Simulation summary

1. pyrochlore bismuth tin oxide (Fd-3m, no. 227), biaxially strained by +2% in the (110) plane, cell otherwise fixed: PET-OMAD-S (machine-learned potential) energy relative to the unstrained cell 11.81 meV/atom, mean in-plane stress, positive in tension 6.600 GPa
2. TiMoIr2Co4 (Amm2, no. 38): DFT-PBEsol density of states within about 0.2 eV of the Fermi level 0.793 states/eV per atom, shear modulus (Hill average) 153.2 GPa, Young's modulus (Hill average) 390.9 GPa, Poisson's ratio (Hill average) 0.276, longitudinal speed of sound in a polycrystal 6.179 km/s, transverse speed of sound in a polycrystal 3.437 km/s